Computed values

r2SCAN+rVV10 run on Ge(111)-H surface, reaction Ge2H6(g) + H* → GeH3* + GeH4(g) (exchange with a surface group; the molecule's Ge atom gives one of its own H atoms to the leaving group, and takes the surface's) at a surface Ge atom, 1.25 nm² cell (remark: the saddle covers only part of the step) finished: TS distance between the two Ge atoms that become bonded = 4.37 Å, distance between Ge and H at the transition state, the shorter of two bonds the reaction forms = 2.24 Å, TS bond distance Ge-H, longer of the two bonds formed in the reaction = 2.97 Å, transition-state interatomic distance of the Ge–Ge bond broken in the reaction = 2.65 Å, R(Ge-H) in the transition-state geometry, shorter of the two bonds broken = 1.54 Å, R(Ge-H) in the transition-state geometry, longer of the two bonds broken = 1.56 Å